rev-vdW-DF2 run on Ta3WSe2S6 [Imm2] finished: calculated density = 7.65 g/cm³, E_compound − E_competing phases = 21 meV atom⁻¹, density of states at the Fermi energy = 0.60 per eV per atom
r²SCAN run on HfSb [P213] finished: calculated density = 11.29 g/cm³, energy of cohesion = 5.07 eV per atom, density of states at the Fermi energy = 0.396 per eV per atom
r2SCAN+D4 run on TiOF [P4/mmm] finished: calculated density = 4.31 g/cm³, E_compound − E_competing phases = 3 meV atom⁻¹, density of states at the Fermi energy = 0.38 per eV per atom [measured: TiOF (rutile, P42/mnm): density 4.22 g/cm³ (X-ray density, X-ray cell)]
r2SCAN+rVV10 run on Zn3BeSe4 [P-43m] finished: calculated density = 5.15 g/cm³, E_compound − E_competing phases = 16 meV atom⁻¹, energy of cohesion = 3.31 eV per atom
r²SCAN run on chalcopyrite MgSiP2 finished: calculated density = 2.28 g/cm³, E_compound − E_competing phases = -77 meV atom⁻¹, energy of cohesion = 3.81 eV per atom [measured: density 2.3 g/cm³ (chalcopyrite, 298 K, X-ray)]
r²SCAN run on γ-B finished: calculated density = 2.57 g/cm³, E_compound − E_competing phases = 29 meV atom⁻¹, energy of cohesion = 6.16 eV per atom [measured: density 2.52 g/cm³ (γ (orthorhombic)); B (β-rhombohedral, R-3m): cohesive energy 570 kJ/mol (sublimation enthalpy)]
r2SCAN+rVV10 run on SbTeS3 [P21/m] finished: calculated density = 4.29 g/cm³, E_compound − E_competing phases = 157 meV atom⁻¹, energy of cohesion = 2.91 eV per atom, density of states at the Fermi energy = 0.35 per eV per atom
r²SCAN run on ordered Mg0.4Cd0.6Se [Cmc21] finished: calculated density = 4.66 g/cm³, E_compound − E_competing phases = 2 meV atom⁻¹, energy of cohesion = 2.97 eV per atom
r²SCAN run on Ba2SmCu4O8 [Cmmm] finished: calculated density = 6.56 g/cm³, E_compound − E_competing phases = -11 meV atom⁻¹, density of states at the Fermi energy = 0.15 per eV per atom
r²SCAN run on SrPdCu [Pnma] finished: calculated density = 6.73 g/cm³, E_compound − E_competing phases = 67 meV atom⁻¹, density of states at the Fermi energy = 0.35 per eV per atom
r²SCAN run on Sm3Ge2Si2 [Immm] finished: calculated density = 6.97 g/cm³, E_compound − E_competing phases = 10 meV atom⁻¹, density of states at the Fermi energy = 0.28 per eV per atom
r2SCAN+rVV10 run on Ba4GaI3 [P2/c] finished: calculated density = 4.75 g/cm³, E_compound − E_competing phases = 19 meV atom⁻¹, energy of cohesion = 3.36 eV per atom, density of states at the Fermi energy = 0.51 per eV per atom
r²SCAN run on HfNb3C4 [R-3m] finished: calculated density = 9.09 g/cm³, E_compound − E_competing phases = 3 meV atom⁻¹, energy of cohesion = 7.77 eV per atom, density of states at the Fermi energy = 0.32 per eV per atom
r2SCAN+rVV10 run on beta-Ti3Au finished: calculated density = 8.67 g/cm³, E_compound − E_competing phases = -116 meV atom⁻¹, energy of cohesion = 5.03 eV per atom, density of states at the Fermi energy = 0.84 per eV per atom
r²SCAN run on Ge3P4 [P-43m] finished: calculated density = 3.98 g/cm³, E_compound − E_competing phases = 45 meV atom⁻¹, energy of cohesion = 3.57 eV per atom
r²SCAN run on Pb2TeO5 [C2/c] finished: calculated density = 8.70 g/cm³, E_compound − E_competing phases = -29 meV atom⁻¹, energy of cohesion = 4.02 eV per atom [measured: density 8.806 g/cm³ (ottoite, calculated from X-ray cell)]